Pt₅Ni₃ (space group Cmm2), under biaxial strain of -1% in the (100) plane / MACE-MPA-0 (machine-learned potential) / strain energy per atom: 3.014 meV per atom / mean in-plane stress σ_∥ (positive = tensile): -3.406 GPa
Mn2Fe3Pt4Ni3 (space group Amm2), +3% uniaxial strain along [001] / MACE-MPA-0 (machine-learned potential) / strain energy per atom: 7.731 meV per atom / uniaxial tensile stress (negative in compression): 5.800 GPa
Sn₅Ge (space group F222), -3% (001) biaxial strain, out-of-plane dimension fixed / PET-OMAD-S (machine-learned potential) / strain energy per atom: 20.30 meV per atom / mean in-plane stress σ_∥ (positive = tensile): -4.636 GPa
MgZn₂O₃ (space group Cm), +2.4% (100) biaxial strain, out-of-plane dimension fixed / rigid-ion Morse (force field) / strain energy per atom: 12.55 meV per atom / mean in-plane stress σ_∥ (positive = tensile): 6.730 GPa
4H-SiC (space group P63mc), +1% uniaxial strain along [0001] / Vashishta (force field) / strain energy per atom: 1.190 meV per atom / uniaxial tensile stress (negative in compression): 3.736 GPa
tin antimonide (SnSb) (space group Pmna), -3% (001) biaxial strain, out-of-plane dimension fixed / PBE (remark: doubtful) / strain energy per atom: 19.39 meV per atom
zinc-blende InSb (space group F-43m), -2% uniaxial strain along [001] / PBE / strain energy per atom: 1.726 meV per atom / uniaxial tensile stress (negative in compression): -0.675 GPa
Pt4GeSi3 (space group Pm), +2% uniaxial strain along [100], other dimensions held / PET-OMAD-S (machine-learned potential) / strain energy per atom: 4.256 meV per atom / uniaxial tensile stress (negative in compression): 4.396 GPa
NaSr2SiI (space group P4mm), +4.5% shear strain between [100] and [001] / PET-MAD-S 1.6 (machine-learned potential) / strain energy per atom: 0.865 meV per atom / τ: 0.127 GPa
Co₃Pd (space group R3̄m), under biaxial strain of -3% in the (0001) plane / PBEsol (remark: doubtful) / strain energy per atom: 35.20 meV per atom
TiSi₂O₆ (space group C2), +1.5% (001) biaxial strain, out-of-plane dimension fixed / PET-MAD-S 1.6 (machine-learned potential) / strain energy per atom: 1.408 meV per atom / mean in-plane stress σ_∥ (positive = tensile): 1.026 GPa
MgCdF₄ (space group Cmmm), under biaxial strain of -1.5% in the (010) plane / PET-OMAD-S (machine-learned potential) / strain energy per atom: 4.693 meV per atom / mean in-plane stress σ_∥ (positive = tensile): -3.956 GPa